DFT results

RhCo2Al3 (P-3m1) was studied in PBE, where its resistivity times mean free path, ρλ (along c) equals 17.21 10⁻¹⁶ Ω m². MoPdGe (P4/nmm) (using the IrPdGe cell parameters) was studied in PBE, where its resistivity times mean free path, ρλ (along c) equals 12.70 10⁻¹⁶ Ω m². Within PBEsol, hcp Ag (P63/mmc) is found to have a resistivity times mean free path, ρλ (along c) of 8.730 10⁻¹⁶ Ω m². Within PBEsol, BiIn (P4/mmm) is found to have a resistivity times mean free path, ρλ (along c) of 11.42 10⁻¹⁶ Ω m². Within PBEsol, RuO2 (P42/mnm) is found to have a resistivity times mean free path, ρλ (along c) of 11.13 10⁻¹⁶ Ω m². W4Mo (I4/mmm) was studied in PBE, where its resistivity times mean free path, ρλ (along c) equals 8.512 10⁻¹⁶ Ω m². Within PBEsol, Ti2NbRu3 (P4/mmm) is found to have a resistivity times mean free path, ρλ (along c) of 24.96 10⁻¹⁶ Ω m². W4Ag (I4/m) was studied in PBE, where its resistivity times mean free path, ρλ (along c) equals 8.099 10⁻¹⁶ Ω m². CoCuIn3 (P3m1) was studied in PBE, where its resistivity times mean free path, ρλ (along c) equals 25.89 10⁻¹⁶ Ω m². Within LDA, ε-ZrH2 (at a pressure of 12 GPa) is found to have a resistivity times mean free path, ρλ (along c) of 17.32 10⁻¹⁶ Ω m². Within PBEsol, hexagonal close-packed Ti is found to have a resistivity times mean free path, ρλ (along c) of 9.662 10⁻¹⁶ Ω m². Within PBEsol, Hf2ZrCN2 (I4/mmm) is found to have a resistivity times mean free path, ρλ (along c) of 19.03 10⁻¹⁶ Ω m². PdTiGe (P4/nmm) was studied in PBE, where its resistivity times mean free path, ρλ (along c) equals 25.83 10⁻¹⁶ Ω m². Within PBE, LaAl4 (I4/mmm) (using the SrAl4 cell parameters) is found to have a resistivity times mean free path, ρλ (along c) of 10.90 10⁻¹⁶ Ω m². CuNi (P-6m2) was studied in PBEsol, where its resistivity times mean free path, ρλ (along c) equals 10.55 10⁻¹⁶ Ω m². Be (P63/mmc) (at 4 GPa) was studied in r²SCAN+rVV10, where its resistivity times mean free path, ρλ (along c) equals 25.14 10⁻¹⁶ Ω m².